Computed values

[HSE] TlSe-type KInS2, neutral potassium-site vacancy (VK), supercell size: 32 atoms: calculated largest spacing between adjacent energy levels near the Fermi level = 3.291 eV, calculated HOMO-LUMO energy gap ΔE_HL = 0.000 eV